First-principles data

When Ti at the Σ9 (221)[1-10] symmetric tilt grain boundary in fcc Cu (1.3 solute atoms per nm²) is calculated with RPBE (remark: the same calculation in r2SCAN missed its lab check), the lowest segregation energy E_seg,min with respect to the most stable solute site in bulk Cu (negative if bound) is -0.16 eV.